Q: What does LDA give for the (001) facet of Ta$_{3}$Au$_{2}$ (space group I4/mmm, No. 139) (22.8 Å thick layer)?
A: The DOS near E$_{F}$ (about ±0.2 eV) is 0.736 states/eV per atom.

Task: estimate the HSEsol result for the (100) facet of Ir$_{2}$CoNi (space group I$\bar{4}$m2, No. 119) (5.4 Å thick layer).
Answer: magnetic moment per atom 0.93 μB per atom

Task: estimate the r²SCAN result for a neutral Ge vacancy (site 3 of 6) in Ge3Si2 (space group Imm2) (30-atom cell, Ge-rich).
Answer: defect formation enthalpy ΔH$_{f}$ 3.50 eV

Task: estimate the r²SCAN result for the (11$\bar{2}$0) facet of BaRhZn$_{2}$ (space group R3m, No. 160) (4.4 Å thick layer).
Answer: surface energy 0.73 J/m^2

Q: What does r²SCAN give for the (0001) facet of Zn$_{4}$Al$_{3}$ (space group P6$_{3}$/m, No. 176) (4.6 Å thick layer)?
A: The surface energy is 0.63 J/m^2.

Task: estimate the EV93 result for a freestanding sheet of IrSF (space group P3m1, No. 156) (4-layer stack) (remark: doubtful).
Answer: electron affinity (EA) 3.40 eV

Q: What does HSE give for a neutral Te-on-Cd antisite defect (site 3 of 4) in Cd$_{2}$Zn$_{2}$Se$_{3}$Te (space group Pm, No. 6) (cell size N$_{atoms}$ = 32)?
A: The calculated max. energy gap near E$_{F}$ is 0.388 eV and the calculated occupied-unoccupied gap is 0.000 eV.

Q: What does HSE give for Ti substituting for Y (site 2 of 2) in Y2ZnO4 (space group C2/m) (1 in 8)?
A: The calculated max. energy gap near E$_{F}$ is 2.238 eV, the calculated occupied-unoccupied gap is 1.145 eV, the net spin magnetic moment per cell is 1 Bohr magnetons and the max. atomic spin moment m$_{s}$ is 0.071 Bohr magnetons.

Task: estimate the GGA-PBEsol result for In$_{2}$SnGeTe$_{4}$ (space group P2/m, No. 10).
Answer: bulk modulus 49 GPa

Q: What does r²SCAN give for N substituting for C (site 1 of 2) in Ta4GaC3 (space group P63/mmc) (5.56% N)?
A: The DOS near E$_{F}$ (about ±0.4 eV) is 0.300 states/eV per atom.

Q: What does GGA-PBEsol give for neutral H at an interstitial site in La$_{2}$Pt$_{4}$GaAl$_{3}$ (space group P$\bar{4}$m2, No. 115) (vs. pure elements, 40 atoms/cell)?
A: The defect formation enthalpy ΔH$_{f}$ is -0.15 eV.

Task: estimate the HSE result for a Cr atom occupying an Ag lattice site in alpha′-Ag$_{3}$In (space group Pm$\bar{3}$m, No. 221) (site fraction 1/24) (remark: doubtful).
Answer: DOS near E$_{F}$ (about ±0.4 eV) 0.288 states/eV per atom and net spin magnetic moment per cell 4.274 Bohr magnetons